We ran Vashishta (force field) on InP (uniaxial strain ∥ [110]: -3%) and found that its energy relative to the unstrained cell is 6.106 meV/atom and its uniaxial stress, positive in tension is -2.560 GPa.

When ordered Ge0.25Si0.75 [P2/m] ((100) biaxial strain, ε = -2.4%) is calculated with DFT-LDA, the energy relative to the unstrained cell is 16.14 meV/atom and the mean in-plane stress, positive in tension is -5.317 GPa.

We ran r²SCAN on Ge3Si7 [Imm2] (+3% biaxial strain in the (001) plane) and found that its energy relative to the unstrained cell is 19.04 meV/atom and its mean in-plane stress, positive in tension is 4.684 GPa.

We ran SevenNet-l3i5 (machine-learned potential) on ordered Na0.5Li0.5Ta0.5Nb0.5O3 [C2] ((100) biaxial strain, ε = +1%) and found that its energy relative to the unstrained cell is 1.131 meV/atom and its mean in-plane stress, positive in tension is 1.306 GPa.

We ran PET-OMAD-S (machine-learned potential) on AlGa5P6 [Cm] ((100) in-plane biaxial strain of +2%, no out-of-plane cell relaxation) and found that its energy relative to the unstrained cell is 9.523 meV/atom and its mean in-plane stress, positive in tension is 3.623 GPa.

We ran PET-OMat-S (machine-learned potential) on Au3In2 [P-3m1] (-0.5% uniaxial strain along [11-20]) and found that its energy relative to the unstrained cell is -0.165 meV/atom and its uniaxial stress, positive in tension is 0.392 GPa.

We ran PET-OMat-S (machine-learned potential) on a two-dimensional crystal of Sb2SeTe2 (in-plane strain: +1%, biaxial) and found that its energy relative to the unstrained cell is 1.358 meV/atom and its mean in-plane stress, positive in tension is 0.676 N/m.

We ran MACE-MPA-0+D3(BJ) (machine-learned potential) on Ba2SrTi3O9 [P3m1] (uniaxial strain ∥ [1-100]: +2%) and found that its energy relative to the unstrained cell is 2.563 meV/atom and its uniaxial stress, positive in tension is 2.884 GPa.

We ran GGA-PBEsol on Co2PtNi2 [R3m] (-1.2% biaxial strain in the (0001) plane) (remark: doubtful) and found that its energy relative to the unstrained cell is 5.766 meV/atom.

When AuCuSn2 [P-3m1] (+1.5% biaxial strain in the (10-10) plane) is calculated with PET-MAD-S 1.6 (machine-learned potential), the energy relative to the unstrained cell is 3.133 meV/atom and the mean in-plane stress, positive in tension is 1.578 GPa.

We ran MACE-MPA-0 (machine-learned potential) on Cu4In3Sn [Pmm2] (uniaxial strain ∥ [001]: +1.2%) and found that its energy relative to the unstrained cell is 0.500 meV/atom and its uniaxial stress, positive in tension is 0.719 GPa.

We ran GGA-PBEsol on InBP2 [R3m] (+2.4% biaxial strain in the (0001) plane) and found that its energy relative to the unstrained cell is 8.660 meV/atom and its mean in-plane stress, positive in tension is 3.328 GPa.